Relaxed structures from a DFT study of these cases:
- Fe on Ga's site with added H near the interface of Al2O3 on GaN(0001)
- Fe on Ga's site near the interface of Al2O3 on GaN(0001)

They can include metastable forms and reference structures, such as a clean host or a free molecule. Learned potentials proposed many of the starting structures, and made any amorphous part.

A periodic cell (Al52FeGa74H5N75O79, charge -4), relaxed in r2SCAN:
286
Lattice="11.4785 0 0 -0.4415 11.47 0 -0.3313 -0.3754 23.6772" pbc="T T T"
N 7.875 5.503 0.012
N 0.804 10.094 0.007
N 8.749 2.465 0.086
N 2.534 4.016 0.066
N 10.964 4.798 0.115
N 4.761 6.269 0.149
N 6.973 8.557 0.129
N 6.553 0.181 0.204
N 0.344 1.701 0.166
N 1.696 7.067 0.23
N 3.92 9.37 0.175
N 10.057 7.841 0.265
N 9.166 10.896 0.265
Ga 5.174 1.494 0.662
Ga 2.168 2.2 0.69
Ga 7.366 3.747 0.676
Ga 4.323 4.473 0.747
Ga 2.555 10.635 0.735
Ga 8.31 0.742 0.843
Ga 10.481 3.019 0.766
Ga 1.234 5.252 0.806
Ga 9.586 6.016 0.805
Ga 6.567 6.754 0.769
Ga 3.49 7.576 0.812
Ga 0.355 8.364 0.821
Ga 5.686 9.84 0.817
Ga 10.98 11.35 0.785
Ga 8.697 9.088 0.878
N 5.205 1.459 2.643
N 2.123 2.22 2.647
N 10.502 2.992 2.708
N 7.408 3.745 2.668
N 4.318 4.5 2.701
N 1.232 5.279 2.739
N 9.62 6.035 2.747
N 6.54 6.794 2.72
N 3.446 7.569 2.74
N 0.363 8.343 2.747
N 5.665 9.87 2.744
N 2.556 10.637 2.688
N 10.961 11.391 2.72
N 8.295 0.708 2.762
N 8.732 9.099 2.792
Ga 3.447 0.959 3.322
Ga 0.363 1.721 3.344
Ga 5.654 3.229 3.338
Ga 6.521 0.199 3.375
Ga 8.735 2.494 3.387
Ga 2.556 3.991 3.362
Ga 10.945 4.765 3.402
Ga 7.854 5.513 3.377
Ga 4.772 6.282 3.363
Ga 1.678 7.061 3.403
Ga 10.074 7.821 3.409
Ga 6.966 8.577 3.403
Ga 3.887 9.363 3.356
Ga 0.806 10.124 3.389
Ga 9.184 10.896 3.392
N 6.531 0.19 5.322
N 3.447 0.968 5.27
N 0.36 1.73 5.282
N 8.749 2.472 5.342
N 5.66 3.239 5.298
N 2.55 4.002 5.315
N 7.865 5.531 5.327
N 4.766 6.295 5.312
N 1.669 7.061 5.34
N 10.084 7.836 5.346
N 6.965 8.589 5.334
N 3.891 9.352 5.294
N 0.809 10.127 5.318
N 9.182 10.886 5.32
N 10.942 4.771 5.351
Ga 4.322 4.506 5.936
Ga 2.577 10.649 5.902
Ga -0.081 -0.059 5.959
Ga 8.309 0.676 6.009
Ga 5.202 1.461 5.957
Ga 2.11 2.214 5.962
Ga 10.519 2.977 6.002
Ga 7.423 3.749 5.975
Ga 1.228 5.28 6
Ga 9.627 6.064 6.011
Ga 6.535 6.803 5.964
Ga 3.433 7.575 5.957
Ga 8.745 9.103 5.981
Ga 5.646 9.875 5.968
Ga 0.367 8.363 6.053
N 11.241 0.086 7.821
N 2.737 10.69 7.821
N 5.182 1.478 7.906
N 2.105 2.216 7.924
N 7.418 3.751 7.929
N 4.313 4.51 7.885
N 6.52 6.8 7.909
N 3.431 7.569 7.905
N 8.678 9.072 7.904
N 5.636 9.886 7.917
N 8.267 0.658 7.96
N 10.509 3.002 7.963
N 1.22 5.261 7.966
N 9.604 6.083 7.958
N 0.375 8.303 7.968
H 1.773 10.392 8.151
Ga 5.641 3.244 8.524
Ga 2.559 3.988 8.539
Ga 4.755 6.296 8.498
Ga 6.951 8.604 8.525
Ga 3.889 9.338 8.543
Ga 6.497 0.211 8.577
Ga 3.428 0.966 8.581
Ga 0.349 1.678 8.612
Ga 8.743 2.437 8.553
Ga 10.893 4.795 8.589
Ga 7.857 5.548 8.569
Ga 1.657 7.082 8.596
Ga 10.104 7.93 8.645
Ga 9.22 10.817 8.639
Fe 0.107 10.118 8.732
N 4.751 6.321 10.428
N 6.414 0.262 10.547
N 3.364 0.906 10.542
N 8.705 2.458 10.505
N 5.598 3.244 10.472
N 2.578 3.957 10.511
N 7.782 5.529 10.543
N 6.953 8.66 10.47
N 3.835 9.362 10.481
N 0.3 1.621 10.622
N 10.852 4.734 10.582
N 1.674 7.003 10.595
N 10.023 7.729 10.612
N 0.748 9.96 10.643
N 9.098 10.913 10.63
Ga 1.201 5.198 11.013
Ga 10.453 2.915 11.137
Ga 7.366 3.723 11.058
Ga 4.341 4.562 11.073
Ga 6.481 6.868 11.074
Ga 3.448 7.585 11.104
Ga 8.745 9.105 11.119
Ga 5.597 9.92 11.069
Ga 8.201 0.694 11.225
Ga 5.067 1.526 11.207
Ga 2.068 2.186 11.157
Ga 2.461 10.568 11.163
Ga -0.555 11.218 11.249
Ga 9.509 6.006 11.288
Ga 0.314 8.229 11.273
H 8.12 0.76 12.761
O 7.291 3.385 12.904
O 4.773 4.812 12.919
O 1.109 4.983 12.863
O 6.553 7.367 12.856
O 3.858 7.505 12.917
O 5.311 9.976 12.899
O 4.632 2.045 13.024
O 1.822 2.39 13.011
O 9.03 8.955 12.969
O 10.396 2.976 13.11
O -0.306 10.704 13.13
O 2.543 10.838 13.091
O 8.988 6.106 13.177
O 0.177 7.818 13.239
Al 8.113 7.647 13.671
Al 5.607 3.373 13.762
Al 0.549 3.511 13.778
Al 5.275 8.365 13.811
Al 8.729 2.89 13.882
Al 3.999 6.06 13.938
Al 0.814 6.34 13.945
Al 4.13 10.857 13.959
Al 10.551 9.184 14.058
Al 1.11 11.125 14.26
Al 2.997 2.362 14.364
O 8.668 1.33 14.785
O 2.4 6.196 14.786
O -0.311 5.233 14.858
Al 9.325 5.725 14.93
O 6.945 8.601 14.877
O 5.55 0.451 14.982
O 4.133 3.662 15.005
O 4.229 9.396 14.997
O 5.059 6.84 15.088
O 9.614 7.611 15.14
O 3.093 0.749 15.209
O 0.442 0.784 15.154
O 6.635 2.963 15.245
O 8.956 4.003 15.197
O 0.733 9.644 15.248
O 9.448 10.231 15.25
O 1.431 3.122 15.325
Al 10.174 0.486 15.351
Al 7.027 1.157 15.579
O 7.505 5.92 15.688
Al 7.96 9.617 15.947
Al 6.483 7.303 16.138
Al 7.454 4.199 16.308
Al 4.502 0.84 16.483
Al 2.398 6.481 16.528
Al 0.683 1.968 16.586
Al -0.177 5.052 16.641
O 7.238 11.066 16.551
Al 4.342 3.969 16.732
Al 4.056 9.145 16.684
O 10.371 1.408 16.832
O 2.568 8.205 16.87
Al 0.978 9.131 16.894
O 9.713 5.817 16.976
O 0.74 6.455 16.974
Al 9.613 7.606 17.032
O 7.96 8.265 17.108
O 6.152 1.421 17.198
O 3.836 2.369 17.285
O 5.924 4.508 17.393
O 3.239 5.222 17.426
O 5.321 8.049 17.359
O 10.776 8.894 17.44
O -0.016 3.526 17.482
O 3.983 10.753 17.454
O 8.516 3.797 17.779
Al 9.607 2.452 17.99
Al 7.162 0.359 18.065
O 1.525 1.386 18.096
O 1.568 9.872 18.47
O 8.517 1.186 18.719
Al 9.065 5.348 18.694
Al 3.318 2.325 18.972
O 9.704 7.231 19.006
Al 5.077 7.678 19.074
Al 10.272 9.295 19.125
Al 1.538 -0.011 19.201
Al 5.9 4.639 19.222
O 5.918 10.798 19.245
O 2.138 3.679 19.316
O 8.681 10.125 19.315
O -0.624 11.016 19.301
Al 0.321 3.469 19.373
O 10.73 4.964 19.403
Al 2.939 5.318 19.372
O 4.657 6.014 19.418
O 3.755 8.821 19.398
Al 4.101 10.662 19.354
O 10.581 2.192 19.489
O 1.7 6.646 19.47
O 3.41 0.609 19.584
Al 1.957 8.452 19.64
Al 9.869 0.501 19.659
O 4.809 3.274 19.669
O 7.548 5.215 19.694
Al -0.176 6.664 19.794
O 6.514 8.094 19.922
Al 7.125 9.685 19.852
O 0.135 8.498 20.058
O 1.593 -0.276 21.113
O 6.748 2.102 21.301
O 0.546 3.64 21.286
O 3.061 5.126 21.284
O 3.989 10.624 21.302
O 9.317 0.629 21.381
O 3.398 2.289 21.523
O 5.819 4.781 21.494
O 10.791 6.314 21.527
O 2.057 8.665 21.452
Al 5.25 2.94 21.561
O 8.981 3.863 21.554
O 7.255 9.761 21.615
Al 3.173 0.463 21.674
Al 7.619 5.138 21.657
O 8.035 6.928 21.7
O 4.834 7.647 21.71
O 10.029 9.267 21.69
Al 0.489 9.599 21.759
Al 8.357 2.141 21.886
Al 2.238 3.645 21.872
Al 10.62 4.523 21.927
Al 6.643 8.072 21.886
Al 4.487 5.898 21.975
Al 3.678 9.012 22.012
Al 9.643 7.528 22.124
Al 8.775 10.485 22.134
H -0.012 1.306 22.82
H 6.258 -0.223 22.86
H 1.361 6.711 22.886
N 3.107 0.515 23.624
N 5.271 2.876 23.613

A periodic cell (Al52FeGa74H5N75O79, charge -3, net moment 1 μB), relaxed in r2SCAN:
286
Lattice="11.4785 0 0 -0.4415 11.47 0 -0.3313 -0.3754 23.6772" pbc="T T T"
N 7.861 5.503 0.019
N 0.792 10.093 0.016
N 8.735 2.465 0.09
N 2.523 4.013 0.066
N 10.952 4.796 0.112
N 6.959 8.558 0.134
N 6.535 0.178 0.21
N 0.331 1.698 0.171
N 4.749 6.269 0.153
N 1.683 7.067 0.234
N 3.905 9.37 0.181
N 10.044 7.84 0.273
N 9.152 10.896 0.271
Ga 5.157 1.491 0.661
Ga 2.155 2.2 0.687
Ga 7.351 3.746 0.669
Ga 4.31 4.473 0.743
Ga 2.541 10.633 0.738
Ga 8.292 0.741 0.836
Ga 10.469 3.019 0.756
Ga 1.223 5.25 0.796
Ga 9.574 6.013 0.797
Ga 6.554 6.755 0.767
Ga 3.479 7.576 0.81
Ga 0.342 8.364 0.822
Ga 5.67 9.836 0.819
Ga 10.966 11.347 0.785
Ga 8.681 9.087 0.873
N 5.18 1.453 2.644
N 2.106 2.216 2.649
N 10.487 2.99 2.702
N 7.387 3.741 2.662
N 4.303 4.497 2.699
N 1.221 5.275 2.732
N 9.604 6.028 2.74
N 6.526 6.795 2.721
N 3.433 7.566 2.739
N 5.645 9.864 2.749
N 2.533 10.63 2.696
N 10.942 11.387 2.724
N 8.27 0.706 2.758
N 0.347 8.34 2.752
N 8.712 9.095 2.789
Ga 3.425 0.95 3.328
Ga 0.346 1.719 3.333
Ga 5.633 3.222 3.332
Ga 6.494 0.194 3.367
Ga 8.716 2.495 3.366
Ga 2.543 3.987 3.357
Ga 10.935 4.764 3.384
Ga 7.836 5.508 3.362
Ga 4.758 6.278 3.355
Ga 1.667 7.056 3.394
Ga 10.053 7.815 3.39
Ga 6.948 8.576 3.407
Ga 3.865 9.361 3.363
Ga 0.786 10.12 3.396
Ga 9.157 10.892 3.373
N 6.495 0.182 5.313
N 3.415 0.954 5.274
N 0.336 1.727 5.277
N 8.727 2.475 5.32
N 5.638 3.225 5.288
N 2.535 3.994 5.31
N 10.936 4.767 5.332
N 7.845 5.521 5.309
N 4.759 6.287 5.302
N 1.659 7.057 5.329
N 10.05 7.82 5.328
N 6.953 8.592 5.345
N 3.862 9.351 5.3
N 0.762 10.123 5.335
N 9.142 10.887 5.307
Ga 11.349 -0.052 5.902
Ga 4.31 4.5 5.931
Ga 8.261 0.687 5.964
Ga 5.168 1.451 5.959
Ga 2.094 2.208 5.963
Ga 10.496 2.983 5.974
Ga 7.396 3.744 5.959
Ga 1.222 5.278 5.995
Ga 9.606 6.04 5.977
Ga 6.525 6.798 5.955
Ga 3.429 7.567 5.95
Ga 0.334 8.334 6.024
Ga 8.736 9.098 5.973
Ga 5.614 9.869 5.978
Ga 2.541 10.639 5.953
N 11.192 0.081 7.82
N 2.673 10.676 7.839
N 8.233 0.684 7.918
N 5.165 1.47 7.904
N 2.086 2.199 7.923
N 10.492 2.988 7.93
N 7.401 3.744 7.909
N 4.316 4.498 7.875
N 9.59 6.025 7.922
N 6.544 6.808 7.899
N 3.454 7.536 7.887
N 0.318 8.236 7.924
N 8.755 9.096 7.921
N 5.636 9.868 7.925
N 1.227 5.251 7.958
H -0.025 10.835 8.135
Ga 8.724 2.457 8.54
Ga 5.631 3.228 8.524
Ga 2.566 3.974 8.54
Ga 4.775 6.284 8.492
Ga 6.978 8.61 8.524
Ga 6.466 0.201 8.576
Ga 3.405 0.921 8.586
Ga 0.331 1.719 8.619
Ga 10.908 4.771 8.579
Ga 7.844 5.526 8.566
Ga 1.679 7.077 8.582
Ga 10.083 7.8 8.59
Ga 3.849 9.333 8.568
Ga 9.113 10.887 8.579
Fe 1.291 9.81 8.837
N 4.788 6.31 10.419
N 6.473 0.253 10.543
N 8.736 2.441 10.486
N 5.627 3.236 10.463
N 2.608 3.949 10.508
N 7.813 5.519 10.536
N 7.006 8.655 10.462
N 3.904 9.353 10.527
N 9.212 10.878 10.522
N 3.399 0.896 10.556
N 0.331 1.613 10.607
N 10.881 4.728 10.563
N 1.709 6.993 10.59
N 10.072 7.733 10.556
N 0.808 9.959 10.746
Ga 1.231 5.187 11.01
Ga 10.478 2.914 11.139
Ga 7.394 3.707 11.058
Ga 4.374 4.554 11.077
Ga 6.515 6.862 11.074
Ga 3.491 7.571 11.104
Ga 8.794 9.095 11.09
Ga 5.657 9.912 11.086
Ga 8.282 0.66 11.182
Ga 5.109 1.521 11.213
Ga 2.105 2.182 11.168
Ga 2.545 10.57 11.232
Ga 9.54 6.003 11.282
Ga 0.345 8.197 11.294
Ga -0.495 11.237 11.293
H 8.318 0.604 12.717
O 6.587 7.378 12.847
O 7.313 3.339 12.893
O 4.813 4.812 12.918
O 1.123 4.99 12.858
O 3.886 7.497 12.918
O 9.076 8.968 12.938
O 5.368 9.98 12.915
O 4.663 2.037 13.014
O 1.829 2.393 13.017
O 10.411 2.977 13.102
O 2.585 10.835 13.136
O 9.016 6.125 13.163
O 0.208 7.83 13.222
O -0.283 10.734 13.151
Al 8.146 7.672 13.664
Al 5.62 3.362 13.762
Al 0.553 3.527 13.781
Al 5.305 8.356 13.816
Al 8.749 2.895 13.886
Al 4.025 6.051 13.942
Al 0.836 6.347 13.945
Al 4.183 10.846 13.966
Al 10.576 9.205 14.074
Al 1.14 11.147 14.302
Al 2.976 2.38 14.398
O 8.662 1.329 14.765
O 2.422 6.199 14.783
O -0.297 5.24 14.851
Al 9.338 5.734 14.924
O 6.972 8.606 14.871
O 5.546 0.468 14.996
O 4.135 3.67 15.002
O 4.267 9.393 15.003
O 5.087 6.841 15.085
O 9.634 7.625 15.128
O 0.445 0.789 15.184
O 3.071 0.77 15.239
O 6.642 2.976 15.248
O 8.967 4.013 15.191
O 9.451 10.244 15.245
O 1.429 3.135 15.329
O 0.734 9.643 15.251
Al 10.173 0.501 15.354
Al 7.029 1.171 15.587
O 7.526 5.932 15.689
Al 7.967 9.632 15.95
Al 6.503 7.311 16.141
Al 7.459 4.214 16.305
Al 4.497 0.852 16.493
Al 2.413 6.494 16.524
Al 0.678 1.987 16.601
Al -0.16 5.071 16.639
O 7.242 11.08 16.555
Al 4.343 3.98 16.733
Al 4.072 9.154 16.688
O 10.354 1.446 16.826
O 0.746 6.492 16.947
O 2.585 8.217 16.869
Al 0.982 9.118 16.898
O 9.728 5.827 16.975
Al 9.622 7.614 17.027
O 7.971 8.276 17.106
O 6.15 1.434 17.204
O 3.833 2.383 17.289
O 5.924 4.522 17.39
O 3.235 5.229 17.431
O 5.334 8.053 17.363
O 10.775 8.904 17.442
O 0.009 3.552 17.491
O 3.985 10.761 17.46
O 8.513 3.813 17.78
Al 9.583 2.458 18.004
Al 7.153 0.365 18.072
O 1.523 1.402 18.114
O 1.565 9.872 18.476
O 8.507 1.189 18.733
Al 9.063 5.361 18.696
Al 3.305 2.329 18.971
O 9.701 7.235 19.01
Al 5.075 7.68 19.076
Al 10.269 9.303 19.124
Al 1.534 -0.009 19.205
Al 5.895 4.643 19.217
O 2.137 3.686 19.336
O 8.679 10.13 19.332
O 5.913 10.801 19.252
O -0.629 11.025 19.299
Al 0.318 3.474 19.374
O 10.719 4.967 19.424
Al 2.933 5.326 19.376
O 4.652 6.017 19.428
O 3.753 8.823 19.409
Al 4.096 10.664 19.36
O 10.571 2.201 19.49
O 1.688 6.651 19.47
O 3.405 0.612 19.593
Al 1.951 8.456 19.647
Al 9.865 0.507 19.667
O 4.805 3.277 19.673
O 7.542 5.218 19.7
Al -0.184 6.671 19.805
O 6.508 8.097 19.932
Al 7.119 9.69 19.859
O 0.126 8.508 20.069
O 1.584 -0.275 21.121
O 6.735 2.097 21.313
O 0.536 3.635 21.294
O 3.049 5.134 21.293
O 3.982 10.627 21.313
O 9.315 0.635 21.392
O 3.396 2.29 21.534
O 5.81 4.78 21.508
O 10.786 6.321 21.54
O 2.048 8.664 21.461
Al 5.239 2.942 21.556
O 8.967 3.863 21.562
O 7.245 9.765 21.624
Al 3.165 0.464 21.674
Al 7.607 5.14 21.654
O 8.025 6.929 21.712
O 4.828 7.649 21.722
O 10.021 9.27 21.707
Al 0.479 9.599 21.76
Al 8.346 2.141 21.887
Al 2.231 3.646 21.865
Al 10.61 4.524 21.917
Al 6.633 8.074 21.887
Al 4.479 5.901 21.976
Al 3.669 9.013 22.014
Al 9.633 7.532 22.129
Al 8.766 10.487 22.136
H -0.022 1.301 22.826
H 6.237 -0.228 22.866
H 1.348 6.716 22.891
N 3.092 0.514 23.632
N 5.258 2.873 23.622

A periodic cell (Al52FeGa74H5N75O79, charge -3, net moment 1 μB), relaxed in r2SCAN:
286
Lattice="11.4785 0 0 -0.4415 11.47 0 -0.3313 -0.3754 23.6772" pbc="T T T"
N 7.869 5.501 0.019
N 0.8 10.091 0.017
N 8.744 2.463 0.093
N 2.53 4.012 0.065
N 10.959 4.793 0.115
N 6.97 8.555 0.134
N 6.548 0.178 0.208
N 0.339 1.696 0.172
N 4.757 6.267 0.152
N 1.69 7.064 0.233
N 3.915 9.368 0.179
N 10.052 7.838 0.273
N 9.162 10.894 0.27
Ga 5.169 1.491 0.658
Ga 2.162 2.199 0.687
Ga 7.36 3.744 0.67
Ga 4.317 4.47 0.742
Ga 2.55 10.632 0.736
Ga 8.305 0.739 0.841
Ga 10.478 3.015 0.762
Ga 1.23 5.248 0.797
Ga 9.581 6.012 0.799
Ga 6.562 6.753 0.766
Ga 3.486 7.573 0.805
Ga 0.35 8.361 0.821
Ga 5.681 9.836 0.814
Ga 10.975 11.345 0.787
Ga 8.691 9.087 0.876
N 5.198 1.453 2.641
N 2.114 2.214 2.65
N 10.501 2.983 2.708
N 7.401 3.739 2.664
N 4.312 4.496 2.7
N 1.229 5.272 2.732
N 9.615 6.026 2.743
N 6.535 6.792 2.72
N 3.442 7.563 2.735
N 5.663 9.864 2.743
N 2.549 10.63 2.694
N 10.957 11.382 2.725
N 8.29 0.702 2.762
N 0.358 8.338 2.751
N 8.728 9.095 2.791
Ga 3.441 0.955 3.315
Ga 0.356 1.709 3.347
Ga 5.647 3.224 3.33
Ga 3.885 9.356 3.346
Ga 6.514 0.194 3.366
Ga 8.73 2.491 3.374
Ga 2.551 3.985 3.356
Ga 10.943 4.759 3.389
Ga 7.846 5.506 3.365
Ga 4.767 6.277 3.355
Ga 1.676 7.053 3.39
Ga 10.065 7.812 3.394
Ga 6.963 8.573 3.401
Ga 0.799 10.118 3.396
Ga 9.179 10.89 3.389
N 6.521 0.186 5.313
N 3.44 0.963 5.262
N 0.35 1.71 5.291
N 8.741 2.471 5.327
N 5.651 3.233 5.287
N 2.543 3.992 5.309
N 10.942 4.76 5.336
N 7.853 5.521 5.312
N 4.762 6.29 5.305
N 1.67 7.05 5.325
N 10.067 7.819 5.332
N 6.969 8.586 5.336
N 3.892 9.345 5.284
N 0.8 10.116 5.335
N 9.176 10.88 5.322
Ga 5.194 1.458 5.949
Ga 4.315 4.501 5.929
Ga 3.431 7.57 5.947
Ga 2.582 10.642 5.884
Ga 11.386 -0.073 5.974
Ga 8.295 0.679 5.981
Ga 2.104 2.205 5.961
Ga 10.511 2.971 5.987
Ga 7.412 3.742 5.963
Ga 1.226 5.273 5.991
Ga 9.616 6.04 5.983
Ga 6.531 6.797 5.955
Ga 0.353 8.332 6.026
Ga 8.747 9.096 5.978
Ga 5.644 9.871 5.96
N 2.773 10.691 7.798
N 11.281 0.014 7.863
N 8.263 0.67 7.933
N 5.183 1.476 7.895
N 2.093 2.198 7.921
N 10.503 2.981 7.941
N 7.406 3.742 7.913
N 4.307 4.508 7.874
N 9.584 6.028 7.928
N 6.524 6.808 7.898
N 3.423 7.573 7.895
N 0.326 8.249 7.927
N 8.729 9.082 7.918
N 5.656 9.881 7.907
N 1.219 5.256 7.955
H 1.821 10.395 8.127
Ga 8.735 2.448 8.548
Ga 5.633 3.243 8.522
Ga 2.555 3.979 8.538
Ga 4.752 6.296 8.492
Ga 6.974 8.607 8.523
Ga 3.909 9.334 8.541
Ga 6.494 0.212 8.571
Ga 3.435 0.967 8.583
Ga 0.333 1.665 8.618
Ga 10.898 4.766 8.581
Ga 7.835 5.53 8.566
Ga 1.651 7.077 8.579
Ga 10.071 7.813 8.596
Ga 9.175 10.866 8.614
Fe 0.205 10.097 8.886
N 4.758 6.321 10.418
N 6.431 0.261 10.533
N 3.374 0.909 10.539
N 8.712 2.451 10.494
N 5.605 3.245 10.463
N 2.585 3.958 10.504
N 7.786 5.53 10.536
N 6.962 8.664 10.461
N 3.838 9.366 10.478
N 0.305 1.616 10.621
N 10.858 4.736 10.566
N 1.677 7.01 10.579
N 10.033 7.738 10.568
N 9.136 10.905 10.587
N 0.768 9.969 10.76
Ga 1.207 5.199 11.007
Ga 10.457 2.92 11.141
Ga 7.373 3.719 11.059
Ga 4.349 4.562 11.076
Ga 6.486 6.87 11.073
Ga 3.457 7.582 11.095
Ga 8.753 9.106 11.105
Ga 5.605 9.923 11.071
Ga 8.222 0.683 11.209
Ga 5.083 1.529 11.208
Ga 2.076 2.191 11.161
Ga 2.495 10.587 11.196
Ga 9.514 6.007 11.285
Ga 0.312 8.202 11.297
Ga -0.553 11.25 11.331
H 8.187 0.677 12.745
O 6.557 7.388 12.847
O 7.299 3.363 12.896
O 4.791 4.815 12.918
O 1.113 4.995 12.855
O 3.86 7.513 12.907
O 5.31 9.993 12.895
O 4.649 2.033 13.014
O 1.823 2.396 13.011
O 9.049 8.964 12.951
O 10.402 2.98 13.107
O 2.546 10.835 13.106
O 8.994 6.128 13.167
O 0.19 7.829 13.221
O -0.324 10.735 13.177
Al 8.115 7.668 13.666
Al 5.611 3.364 13.764
Al 0.55 3.527 13.78
Al 5.275 8.381 13.811
Al 8.736 2.899 13.889
Al 4.011 6.067 13.93
Al 0.826 6.35 13.945
Al 4.137 10.881 13.967
Al 10.55 9.191 14.088
Al 1.122 11.127 14.297
Al 2.979 2.368 14.383
O 8.672 1.332 14.775
O 2.413 6.2 14.78
O -0.302 5.242 14.854
Al 9.332 5.739 14.924
O 6.953 8.617 14.872
O 5.559 0.466 14.992
O 4.137 3.653 15.001
O 4.239 9.413 14.996
O 5.066 6.858 15.08
O 9.631 7.628 15.133
O 3.1 0.743 15.207
O 0.458 0.776 15.204
O 6.646 2.974 15.244
O 8.961 4.02 15.192
O 0.727 9.624 15.25
O 1.433 3.123 15.323
O 9.444 10.242 15.26
Al 10.181 0.498 15.36
Al 7.036 1.171 15.588
O 7.513 5.938 15.683
Al 7.955 9.634 15.955
Al 6.488 7.316 16.136
Al 7.456 4.217 16.302
Al 4.51 0.85 16.49
Al 2.411 6.494 16.522
Al 0.68 1.99 16.606
Al -0.165 5.079 16.642
O 7.239 11.083 16.563
Al 4.338 3.974 16.73
Al 4.066 9.159 16.684
O 10.359 1.452 16.828
O 0.742 6.503 16.944
O 2.586 8.215 16.872
Al 0.977 9.105 16.899
O 9.72 5.831 16.976
Al 9.613 7.618 17.032
O 7.96 8.275 17.105
O 6.154 1.44 17.205
O 3.828 2.374 17.283
O 5.92 4.519 17.385
O 3.23 5.225 17.426
O 5.327 8.059 17.36
O 10.769 8.905 17.447
O 0.02 3.56 17.489
O 3.988 10.763 17.462
O 8.511 3.815 17.778
Al 9.579 2.459 18.005
Al 7.151 0.369 18.076
O 1.526 1.406 18.12
O 1.564 9.869 18.473
O 8.507 1.191 18.736
Al 9.062 5.362 18.697
Al 3.301 2.324 18.966
O 9.699 7.235 19.013
Al 5.076 7.681 19.073
Al 10.271 9.305 19.128
Al 1.538 -0.011 19.206
Al 5.895 4.64 19.213
O 2.14 3.686 19.337
O 8.682 10.132 19.334
O 5.915 10.804 19.256
O -0.626 11.026 19.302
Al 0.32 3.476 19.372
O 10.72 4.969 19.419
Al 2.934 5.325 19.375
O 4.653 6.017 19.422
O 3.755 8.824 19.412
Al 4.1 10.664 19.361
O 10.572 2.205 19.488
O 1.689 6.65 19.468
O 3.406 0.609 19.594
Al 1.954 8.455 19.646
Al 9.868 0.509 19.668
O 4.807 3.274 19.669
O 7.541 5.216 19.699
Al -0.184 6.671 19.805
O 6.51 8.098 19.929
Al 7.121 9.69 19.859
O 0.129 8.506 20.069
O 1.589 -0.277 21.123
O 6.741 2.096 21.314
O 0.539 3.636 21.293
O 3.053 5.134 21.292
O 3.987 10.626 21.314
O 9.32 0.634 21.393
O 3.401 2.29 21.536
O 5.813 4.777 21.506
O 10.79 6.318 21.54
O 2.053 8.661 21.46
Al 5.244 2.94 21.554
O 8.972 3.862 21.562
O 7.25 9.763 21.624
Al 3.17 0.464 21.675
Al 7.611 5.138 21.653
O 8.029 6.926 21.709
O 4.834 7.647 21.722
O 10.026 9.268 21.707
Al 0.484 9.597 21.761
Al 8.352 2.141 21.889
Al 2.235 3.646 21.864
Al 10.614 4.522 21.921
Al 6.639 8.072 21.886
Al 4.484 5.899 21.975
Al 3.675 9.011 22.011
Al 9.637 7.529 22.129
Al 8.772 10.486 22.136
H -0.017 1.299 22.827
H 6.253 -0.226 22.865
H 1.354 6.712 22.89
N 3.101 0.513 23.633
N 5.267 2.873 23.622
